Calculated properties

The etch step *NbO + *F → NbOF(g) (the Nb is an adatom, and takes F from the terrace) on Nb(110) with 7.3 F/nm² on the terrace (1.23 nm² cell) was studied in r²SCAN+rVV10, where its r(Nb-F) at the TS, bond formed equals 2.51 Å, its r‡(Nb-F), shorter of two cleaved bonds equals 2.35 Å, its r‡(Nb-F), longer of two cleaved bonds equals 3.00 Å and its lower bound on the magnitude of the transition-state imaginary frequency equals 142 cm⁻¹.